Computed values

At the r²SCAN level, a Ti vacancy defect in TiAl2 (Cmmm) (with b the longer of the a and b axes) shows a relaxation volume (96-site supercell) of -3.2 Å³.